the mean of r2SCAN and BEEF-vdW predicts that oxygen on the (0001) face of ruthenium subjected to +2% strain has an O chemisorption energy at 1/4 ML of -3.00 eV, an adsorption energy E$_{ads}$ of the O added between 1/4 and 1/2 ML of -2.31 eV, an E$_{ads}$(O) from 1/2 to 1 ML of -1.82 eV, a work function change at 1/4 ML of 0.25 eV, an O–surface stretching frequency at 1/4 ML of 459 1/cm and a ΔE for exchanging the top two layers in the presence of oxygen of 0.00 eV atom⁻¹.
r2SCAN (VASP, unrelaxed, k points: 4) gives Si-site Se at the junction of amorphous Ti$_{0.50}$(Si,Ge)0.50 with Si$_{0.5}$Ge$_{0.5}$ (sample no. 13, layer 5, site no. 2, local environment: 1 Ge, 3 Si) an impurity segregation energy from the bulk of -0.65 eV and an electron Schottky barrier shift Δφ$_{Bn}$ of -0.710 eV.
a tunnelling model on HSE06 + SOC gives silicon contacted by amorphous Ti$_{0.50}$Si$_{0.50}$ (sample 5) with B in place of Si at site 2 of plane 5 (4 neighboring Si atoms) a common logarithm of the specific contact resistance ρ$_c$ in Ω·cm² of -9.27.
r2SCAN (our DFT code, four layers) predicts that oxygen on a monolayer of Re on Mo(110) has an O chemisorption energy at 1/4 ML of -3.57 eV.
r2SCAN (CP2K, on a learned potential's structure, mesh ang: 28, transmission mesh ang: 130) gives a Σ = 9 (114) CSL boundary in rhodium containing Si in interstitial void 2, B in interstitial void 3 and B in place of the tightly packed host atom a RA of 0.761 fΩ m².
PET-MAD (a learned potential) predicts that the Si²⁺–O–Si³⁺ migration path of fluorine across bridge 8 (Si–O–Si = 135°) at the model C Si(110)–SiO$_2$ interface (-1 charge state) has a migration barrier E$_m$ of 1.61 eV.
the mean of r2SCAN and BEEF-vdW predicts that O$_2$/Ti(0001) with 3/8 ML coadsorbed oxygen (distant from the pair) has an E$_a$ for O$_2$ dissociation of 0.00 eV, an energy of dissociative adsorption of O$_2$ of -11.15 eV and a surface work function φ prior to O$_2$ adsorption of 4.47 eV.
HSE06 + SOC predicts that Si-site As at the junction of amorphous Ni$_{0.50}$(Si,Ge)0.50 with Si$_{0.5}$Ge$_{0.5}$ (sample no. 4, layer 5, site no. 2, local environment: 3 Ge, 1 Si) has an impurity segregation energy from the bulk of -0.73 eV and an electron Schottky barrier shift Δφ$_{Bn}$ of -1.065 eV.
DFT-r2SCAN gives a Σ13(510) grain boundary in Cu, second form, with O in hole 2 a segregation energy per defect of -1.01 eV, a grain boundary energy of 0.57 J/m2, an excess volume per unit area of 0.582 Å and a RA of 0.57 fΩ m².
HSE06 (our DFT code, on a learned potential's structure, mesh ang: 24) gives a Σ19(116) boundary in tungsten with chlorine replacing the host atom at the spacious site a segregation energy per defect of -3.41 eV.
r2SCAN (VASP, relaxed) predicts that Ga-doped a-Ti$_{0.50}$Si$_{0.50}$/Si contact sample 9 (dopant on Si site 4, layer 2, coordination: 2 Ti + 4 Si) has an impurity segregation energy from the bulk of -1.42 eV, an electron Schottky barrier shift Δφ$_{Bn}$ of 0.101 eV and a volume expansion caused by the dopant of -0.481 Å³.
BEEF-vdW (VASP, free layers: 4, k points: 12, layers: 7) predicts that oxygen on the (110) face of tungsten subjected to -3% strain has an O chemisorption energy at 1/4 ML of -3.80 eV.
r2SCAN (our DFT code, on VASP's structure) gives Sb-doped a-Pt$_{0.50}$Si$_{0.50}$/Si contact sample 2 (dopant on Si site 1, layer 1, coordination: 2 Pt + 2 Si) an impurity segregation energy from the bulk of -0.92 eV and an electron Schottky barrier shift Δφ$_{Bn}$ of -0.153 eV.
HSE06 + SOC gives the C dopant occupying void site 3, surrounded by 3 Ti, 3 Ge and 1 Si atoms, in the film of amorphous-Ti$_{0.50}$(Si,Ge)0.50-on-Si$_{0.5}$Ge$_{0.5}$ contact sample 3 an impurity segregation energy from the bulk of -0.7 eV and an electron Schottky barrier shift Δφ$_{Bn}$ of 0.105 eV.
DFT-HSE06 gives Si hopping along Si³⁺-O-Si⁴⁺ in amorphous SiO2 with an oxygen vacancy (across 4: Si-O-Si 119°) a ΔE of the hop of 0.110 eV.
a tunnelling model on HSE06 + SOC gives Si$_{0.5}$Ge$_{0.5}$ contacted by amorphous Ti$_{0.50}$(Si,Ge)0.50 with indium substituted for germanium at site 15 of the film (adjacent to 5 Ti, 2 Ge and 2 Si, wide sample 4) a common logarithm of the specific contact resistance ρ$_c$ in Ω·cm² of -8.81.
r2SCAN (VASP, on a learned potential's structure, cutoff ev: 450, mesh ang: 32) predicts that the sulfur-substituted Σ5(310) grain boundary in iridium (roomy site) has a segregation energy per defect of -2.22 eV.
r2SCAN (our DFT code, mesh ang: 32) gives a Σ = 3 (111) boundary in cobalt with carbon occupying interstice 1 (4-fold cell) a segregation energy per defect of -0.29 eV and a grain boundary energy of -0.0600 J/m2.
LDA (SIESTA, on a learned potential's structure, single-ζ, mesh ang: 28, reach ang: 10, transmission mesh ang: 130) predicts that a Σ = 3 (112) boundary in elemental copper has a RA of 0.101 fΩ m².
the mean of r2SCAN and BEEF-vdW predicts that oxygen on the (0001) face of zirconium subjected to -3% strain has an O chemisorption energy at 1/4 ML of -5.85 eV, an adsorption energy E$_{ads}$ of the O added between 1/4 and 1/2 ML of -5.68 eV, an E$_{ads}$(O) from 1/2 to 1 ML of -4.97 eV and a ΔE for exchanging the top two layers in the presence of oxygen of 0.00 eV atom⁻¹.
BEEF-vdW (VASP, free layers: 2, k points: 12, layers: 4) predicts that oxygen on Rh_ML/Ru(0001) has an O chemisorption energy at 1/4 ML of -1.73 eV and an adsorption energy E$_{ads}$ of the O added between 1/4 and 1/2 ML of -1.10 eV.
r2SCAN (VASP) gives O* on Pt_ML/Ru(0001) after O$_2$ exposure (3 L, T = 250 K) an E$_{ad}$ of the most recently adsorbed O atoms of -0.43 eV and an average E$_{ads}$ of O of -0.37 eV.
r2SCAN (VASP, relaxed) gives As-doped a-Ti$_{0.50}$Si$_{0.50}$/Si contact sample 7 (dopant on Si site 3, layer 1, coordination: 4 Ti + 2 Si) an impurity segregation energy from the bulk of -1.19 eV, an electron Schottky barrier shift Δφ$_{Bn}$ of -0.04 eV and a volume expansion caused by the dopant of 3.12 Å³.
r2SCAN (our DFT code, on a learned potential's structure, mesh ang: 28, transmission mesh ang: 130) predicts that the copper Σ5(310) boundary with an interstitial sulfur impurity at site #1 has a RA of 0.92 fΩ m².
r2SCAN (VASP, free layers: 3, k points: 16, layers: 7) predicts that oxygen on the (111) face of silver subjected to -2% strain has an O chemisorption energy at 1/4 ML of -0.56 eV and a work function change at 1/4 ML of 1.28 eV.
DFT-r2SCAN gives a Σ11(113) coincidence-site-lattice boundary in rhodium hosting nitrogen in interstitial cavity 1 (cell size ×2) a segregation energy per defect of -0.43 eV, a grain boundary energy of 0.22 J/m2, an excess volume per unit area of 0.336 Å and a RA of 0.29 fΩ m².
r2SCAN (VASP, on a learned potential's structure, cutoff ev: 450, mesh ang: 32, semicore: True) predicts that a Σ17(410) molybdenum grain boundary has a grain boundary energy of 2.159 J/m2.
r2SCAN (VASP, on a learned potential's structure, cutoff ev: 450, mesh ang: 32, semicore: True) predicts that a (10-15) grain boundary in Ru with S substituted at the large-volume site has a segregation energy per defect of -1.31 eV and a grain boundary energy of 1.28 J/m2.
RPA (VASP, free layers: 2, k points: 12, layers: 4) predicts that oxygen on Pt(111) at -0.5% strain has an E$_{ads}$(O) from 1/2 to 1 ML of 0.66 eV.
HSE06 (VASP, on relaxed structures, arrangements: 3, test path: True) gives Ge diffusion via CH$_2$–Si⁴⁺–CH$_2$ (CH$_2$ on O sites) around site 6 in Si(110)/SiO$_2$ interface model D (∠Si–O–Si = 127° and 123°) a migration barrier E$_m$ of 0.36 eV.
DFT-r2SCAN predicts that the Si-doped Ir Σ19(331) grain boundary (interstitial site 1) has a segregation energy per defect of -1.24 eV, a grain boundary energy of 0.19 J/m2, an excess volume per unit area of 0.828 Å and a RA of 0.739 fΩ m².
the mean of r2SCAN and BEEF-vdW predicts that oxygen on a monolayer of Co on Cu on Rh(111) at -2.5% strain has an O chemisorption energy at 1/4 ML of -3.16 eV and a ΔE for exchanging the top two layers in the presence of oxygen of 0.34 eV atom⁻¹.